DFT results

* cubic Mg₆FeO₈ (No. 225): r2SCAN+U hydrostatic pressure coefficient of the energy gap 9.5 meV/GPa, calculated bandgap volume deformation potential αV -1.45 eV, calculated slope of the minimum direct gap vs. ln(V/V0) -1.45 eV, log-log slope of magnetic moment versus volume 0.40, bulk modulus B 153 GPa
* cubic Ba₄TiNb₃O₁₂ (No. 229): r2SCAN+U reflectance at 450 nm 10 %, reflectance at 550 nm 2 %, reflectance at 633 nm 4 %, reflectance at 650 nm 13 %
* C22H28Cl6O9 (R3m): HSE06 calculated VBM–CBM gap 5.6 eV
* orthorhombic LiAg₃O₂ (No. 72): r²SCAN elastic shear modulus 21.5 GPa, E 59.1 GPa, Poisson ratio 0.38, density 7.18 g/cm^3, bulk modulus B 79.0 GPa, A^U 1.3; vs expt.: density = 7.04 g/cm³